tetragonal Ni2AuSi (P4/mmm, #123); OFR2; calculated bandgap energy 0.00 eV
cubic BaSrGa4O8 (F-43m, #216); DFT (PBEsol); formation enthalpy -2.03 eV/atom
monoclinic Sr2SbAs5 (Cm, #8); DFT (PBEsol); transverse sound velocity vt of the polycrystalline aggregate 1.951 km/s; Debye temperature from elastic constants 218.6 K
orthorhombic InAlBP3 (Pmn21, #31); optB88-vdW (remark: doubtful: it includes the strain energy of another functional's geometry); formation enthalpy -0.26 eV/atom
triclinic HgIn2SeTe3 (P1, #1); PET-OMat-S (machine-learned potential); wavenumber of the lowest-lying optical phonon at the Brillouin zone centre (negative if imaginary) 36.47 cm-1
orthorhombic Ti3Mg5 (Pmmm, #47); TM; atomic volume 19.5 Å3/atom
monoclinic Mg3PCl3 (Pm, #6); DFT (PBEsol); wavenumber of the lowest-lying optical phonon at the Brillouin zone centre (negative if imaginary) 59.30 cm-1; average electronic part of the relative permittivity 3.431; mean long-wavelength refractive index 1.852
monoclinic Cu2Sn2As3Sb (C2, #5); DFT (r2SCAN) (remark: without LO-TO splitting); highest optical phonon frequency at Γ 242 cm-1
Sc2ZrGaC (P4/mmm); hybrid DFT (HSE06); electronic density of states near the Fermi level (within about 0.2 eV) 0.304 states/eV per atom; GH 100.9 GPa; modulus of elasticity (Hill average) 237.4 GPa; elastic tensor component C11 268.9 GPa; elastic tensor component C12 40.19 GPa; elastic tensor component C13 42.36 GPa
monoclinic Ba2GeS2Se2 (P21/m, #11); DFT (PBEsol); formation enthalpy -1.47 eV/atom
hexagonal AuLaO2 (P63/mmc, #194); WC (remark: doubtful: the gap is so narrow that the bands may be crossed or inverted); calculated minimum direct energy gap 0.574 eV
rhombohedral InGaAl3As5 (R3m, #160); PET-MAD-S 1.6 (machine-learned potential); GH 36.58 GPa; modulus of elasticity (Hill average) 92.22 GPa; elastic tensor component C11 118.7 GPa; elastic tensor component C12 40.17 GPa; elastic tensor component C13 31.84 GPa; elastic tensor component C33 132.8 GPa
orthorhombic Y5SbP4 (Immm, #71); HSE12s; electronic density of states near the Fermi level (within about 0.2 eV) 0.079 states/eV per atom
tetragonal Zn2LaSi2 (P4/mmm, #123); DFT (r2SCAN); e-ph resistivity at 300 K (I ∥ ab) 17.22 μΩ·cm; phonon-limited electrical resistivity ρc at 300 K 16.41 μΩ·cm; electron-phonon mass enhancement parameter λ 0.426; electron mean free path λ (300 K) 10.85 nm
tetragonal TiCo4Ge3 (I4/mmm, #139); PET-OMat-S (machine-learned potential); compression modulus 158 GPa
hexagonal TeAsCl (P63mc, #186), uniaxially strained by -2.4% along [1-100]; PET-MAD-S 1.6+D3(BJ) (machine-learned potential); strain energy Es 2.741 meV/atom; σ_uniaxial (tensile > 0) -1.342 GPa
orthorhombic cobalt digermanide (Cmce, #64), (100) biaxial strain, ε∥ = +3%, ε⊥ = 0; DFT-LDA; electronic density of states near the Fermi level (within about 0.4 eV) 0.542 states/eV per atom; strain energy Es 25.12 meV/atom; half-trace of the in-plane stress tensor (compression negative) 9.083 GPa
hexagonal dimanganese nitride (P63/mmc, #194), biaxially strained by +3.6% in the (0001) plane; MACE-MPA-0 (machine-learned potential); strain energy Es 24.64 meV/atom; half-trace of the in-plane stress tensor (compression negative) 11.47 GPa
rhombohedral Li7TaO6 (R3, #146); hybrid DFT (HSE06); calculated bandgap energy 6.09 eV
tetragonal CaNiZnAl2 (I4mm, #107), fixed SrNiZnAl2 cell; PET-OMat-S (machine-learned potential) (remark: without LO-TO splitting); highest optical phonon frequency at Γ 283 cm-1
rhombohedral thallium bismuth diselenide (R3m, #160); PET-OMat-S (machine-learned potential); atomic volume 31.1 Å3/atom
Si3Ge5 (Amm2); hybrid DFT (HSE06); atomic volume 21.8 Å3/atom
rhombohedral ZrMnCo3Cu (R3m, #160); DFT (PBEsol); ΔH_mix relative to ZrCo4Cu (F-43m) and ZrMn4Cu (F-43m) -17.70 meV/atom; Poisson's ratio (Voigt–Reuss–Hill average) 0.297; speed of sound (longitudinal, polycrystalline) 5.803 km/s; transverse sound velocity vt of the polycrystalline aggregate 3.120 km/s; Debye temperature from elastic constants 447.9 K
trigonal CuPd2In3 (P-3m1, #164); DFT-LDA; atomic volume 16.4 Å3/atom